Computed values

1. amorphous InGaZnO<sub>4</sub> quenched at 3 K/ps, O atom (bonded to 1 In and 2 Ga; 2.78 Å from the defect) at an O vacancy holding two H (charge 0; as two H on metals; the missing O was bonded to 2 In and 1 Zn; nearest metals In at 2.0 Å, In at 2.1 Å, Zn at 2.2 Å, Ga at 2.9 Å and Zn at 3.3 Å): HSE06 on r²SCAN geometries (remark: such values missed their lab check; a learned potential made the glass) quadrupole coupling C_Q of ¹⁷O 5.50 MHz